Computed values

With r2SCAN meta-GGA, we obtain for Cl substituting for Ni at the coincidence interface of NiAl(110) with bcc Ta(110) (interfacial solute density of one atom per 0.70 nm², 2:3 surface cells in coincidence at 0°, tantalum layer strained by 0.1% and 0.1%) (remark: not checked against measurements; an idealized interface, with no sites tried inside the Ta; the conductor would break within itself first) a free-surface segregation energy from a substitutional site in bulk NiAl (negative if bound) (solute on the NiAl fracture surface) of -4.94 eV.